Simulation summary

Within HSE06 hybrid DFT, Rb2Fe2Cl7 (C2/m) is found to have a sizes of the largest moments within atomic spheres (Fe) of 3.74 μB and a sizes of the largest moments within atomic spheres (Cl) of 0.14 μB.
Ag2PtO4 (C2/m) was studied in HSE06 hybrid DFT, where its sizes of the largest moments within atomic spheres (O) equals 0.54 μB, its sizes of the largest moments within atomic spheres (Pt) equals 0.39 μB and its sizes of the largest moments within atomic spheres (Ag) equals 0.19 μB.
Within HSE06 hybrid DFT, La5B3O13 (P63/m) is found to have a sizes of the largest moments within atomic spheres (O) of 0.27 μB.
Cu3Co4ZrO12 (Im-3) was studied in HSE06 hybrid DFT, where its sizes of the largest moments within atomic spheres (Cu) equals 0.71 μB.
Within HSE06 hybrid DFT, Rb3LiCu2Br8 (P-3m1) is found to have a sizes of the largest moments within atomic spheres (Cu) of 0.63 μB.
Within HSE06 hybrid DFT, Mn(SO4)2 (P-1) is found to have a sizes of the largest moments within atomic spheres (Mn) of 2.64 μB.
Within HSE06 hybrid DFT, Ba2CaAuO6 (Fm-3m) is found to have a sizes of the largest moments within atomic spheres (O) of 0.54 μB and a sizes of the largest moments within atomic spheres (Au) of 0.12 μB.
Within HSE06 hybrid DFT, Rb2LiNiCl6 (P-3m1) is found to have a sizes of the largest moments within atomic spheres (Ni) of 1.26 μB.
Li3ScTi2S6 (P-1) was studied in HSE06 hybrid DFT, where its sizes of the largest moments within atomic spheres (Ti) equals 0.79 μB.
NaTl3V2Cl9 (C2/m) was studied in HSE06 hybrid DFT, where its sizes of the largest moments within atomic spheres (V) equals 2.49 μB.
Na2CeYF8 (I-4m2) was studied in HSE06 hybrid DFT, where its sizes of the largest moments within atomic spheres (Ce) equals 0.95 μB.
CsHg(CO3)2 (C2/c) was studied in HSE06 hybrid DFT, where its sizes of the largest moments within atomic spheres (O) equals 0.13 μB.